Simulation summary

A neutral Si vacancy (site 2 of 2) in rhombohedral ordered Sn₀.₃₇₅Ge₀.₃₇₅Si₀.₂₅ [R3m] (periodic cell with 32 atoms) was studied in r2SCAN (remark: doubtful: a label or description may not fit the structure that was computed), where its avg. 1NN radial relaxation around the defect (+ outward, − inward) equals -0.490 angstrom.
Within r2SCAN, a neutral Sb vacancy in tetragonal AuSnSb₂ [I4̄2d] (periodic cell with 32 atoms) is found to have an avg. 1NN radial relaxation around the defect (+ outward, − inward) of -0.892 angstrom and a largest displacement of a host atom of 1.119 angstrom.
A neutral As-on-P antisite (site 3 of 4) in In5AlP4As2 [Pm] (24-atom cell) was studied in r2SCAN, where its avg. 1NN radial relaxation around the defect (+ outward, − inward) equals 0.058 angstrom and its largest displacement of a host atom equals 0.068 angstrom.
A neutral H vacancy (site 3 of 3) in monoclinic LiH₃NI [P2₁] (periodic cell with 24 atoms) was studied in r2SCAN+D3(BJ), where its avg. 1NN radial relaxation around the defect (+ outward, − inward) equals 0.050 angstrom and its largest displacement of a host atom equals 0.746 angstrom.
Within r2SCAN, a neutral Co vacancy in rhombohedral Ru₂CoNi₂Al₃ [R3m] (periodic cell with 32 atoms) is found to have an avg. 1NN radial relaxation around the defect (+ outward, − inward) of -0.010 angstrom and a largest displacement of a host atom of 0.021 angstrom.
A neutral Cl vacancy in halite (NaCl) (periodic cell with 32 atoms) was studied in r2SCAN, where its avg. 1NN radial relaxation around the defect (+ outward, − inward) equals -0.007 angstrom and its largest displacement of a host atom equals 0.007 angstrom.
Within r2SCAN, a neutral Mg vacancy in rhombohedral Mg₂In₃MnS₈ [R3̄m] (periodic cell with 28 atoms) is found to have an avg. 1NN radial relaxation around the defect (+ outward, − inward) of 0.011 angstrom and a largest displacement of a host atom of 0.121 angstrom.
Within r2SCAN, a neutral In-on-Yb antisite in YbCoIn5 [P4/mmm] (28-atom cell) is found to have an avg. 1NN radial relaxation around the defect (+ outward, − inward) of 0.001 angstrom and a largest displacement of a host atom of 0.106 angstrom.
A neutral Cu vacancy (next to 4 As, 2 Cu and 8 Pd) in tetragonal Pd₄Cu₃As [I4/mmm] (periodic cell with 32 atoms) was studied in r2SCAN, where its avg. 1NN radial relaxation around the defect (+ outward, − inward) equals -0.022 angstrom and its largest displacement of a host atom equals 0.100 angstrom.
Neutral Si on the Ir site (site 1 of 3) in tetragonal La₂Ir₃CoSi₄ [P4̄m2] (periodic cell with 30 atoms) was studied in r2SCAN, where its avg. 1NN radial relaxation around the defect (+ outward, − inward) equals 0.035 angstrom and its largest displacement of a host atom equals 0.039 angstrom.
Within r2SCAN, neutral In on the P site in orthorhombic InBPAs [Pmm2] (periodic cell with 32 atoms) (remark: doubtful: the result may have an error that comes from the set-up or the analysis) is found to have an avg. 1NN radial relaxation around the defect (+ outward, − inward) of 0.346 angstrom.
A neutral W vacancy (next to 3 S and 3 Se) in monoclinic W₂Mo₃S₆Se₄ [Cm] (periodic cell with 30 atoms) was studied in r2SCAN+D3(BJ), where its avg. 1NN radial relaxation around the defect (+ outward, − inward) equals 0.039 angstrom and its largest displacement of a host atom equals 0.365 angstrom.
Within r2SCAN, a neutral Cu vacancy (site 1 of 2) in hexagonal MgCu₂ [P6₃/mmc] (periodic cell with 36 atoms) is found to have an avg. 1NN radial relaxation around the defect (+ outward, − inward) of -0.030 angstrom and a largest displacement of a host atom of 0.031 angstrom.
Within r2SCAN, a neutral Pt vacancy (12-fold site) in orthorhombic Pt₂PdAl [Fmmm] (periodic cell with 32 atoms) is found to have an avg. 1NN radial relaxation around the defect (+ outward, − inward) of -0.030 angstrom and a largest displacement of a host atom of 0.061 angstrom.
Within r2SCAN, neutral Ag on the Se site in tetragonal AgGaSe₂ [P4̄m2] (periodic cell with 32 atoms) is found to have an avg. 1NN radial relaxation around the defect (+ outward, − inward) of 0.134 angstrom and a largest displacement of a host atom of 0.418 angstrom.
Within r2SCAN, a neutral Ag vacancy in tetragonal KAg₂SbSe₄ [I4̄2m] (periodic cell with 32 atoms) is found to have an avg. 1NN radial relaxation around the defect (+ outward, − inward) of 0.014 angstrom and a largest displacement of a host atom of 0.513 angstrom.
A neutral As vacancy (site 1 of 4) in orthorhombic In₂GaAs₂Sb [Pmm2] (periodic cell with 24 atoms) was studied in r2SCAN, where its avg. 1NN radial relaxation around the defect (+ outward, − inward) equals -0.143 angstrom and its largest displacement of a host atom equals 0.757 angstrom.
Within r2SCAN+rVV10, a neutral Se vacancy (site 2 of 4) in hexagonal Ta₂NbMoSe₈ [P6̄m2] (periodic cell with 36 atoms) is found to have an avg. 1NN radial relaxation around the defect (+ outward, − inward) of 0.473 angstrom and a largest displacement of a host atom of 1.614 angstrom.
Within r2SCAN, a neutral Nb vacancy (site 1 of 2) in hexagonal Nb₄AlC₂As [P6̄m2] (periodic cell with 32 atoms) is found to have an avg. 1NN radial relaxation around the defect (+ outward, − inward) of 0.000 angstrom and a largest displacement of a host atom of 0.092 angstrom.
A neutral La vacancy in hexagonal SrLaPt₂P₂ [P6₃/mmc] (periodic cell with 36 atoms) was studied in r2SCAN, where its avg. 1NN radial relaxation around the defect (+ outward, − inward) equals -0.019 angstrom and its largest displacement of a host atom equals 0.139 angstrom.
Within r2SCAN, a neutral N vacancy (site 3 of 6) in triclinic In₇N₆As [P1] (periodic cell with 28 atoms) is found to have an avg. 1NN radial relaxation around the defect (+ outward, − inward) of -0.022 angstrom and a largest displacement of a host atom of 0.211 angstrom.
A neutral La vacancy in rhombohedral LaGaO₃ [R3̄c] (periodic cell with 30 atoms) was studied in r2SCAN, where its avg. 1NN radial relaxation around the defect (+ outward, − inward) equals 0.137 angstrom and its largest displacement of a host atom equals 0.137 angstrom.
Within r2SCAN, neutral P on the Cu site (site 2 of 2) in tetragonal Zr₂Cu₂GeSiP₂ [P4̄m2] (periodic cell with 32 atoms) is found to have an avg. 1NN radial relaxation around the defect (+ outward, − inward) of 0.070 angstrom and a largest displacement of a host atom of 0.185 angstrom.
Within PBEsol, a neutral Ta vacancy in trigonal TaGe₂ [P3₁12] (periodic cell with 27 atoms) is found to have an avg. 1NN radial relaxation around the defect (+ outward, − inward) of -0.058 angstrom and a largest displacement of a host atom of 0.142 angstrom.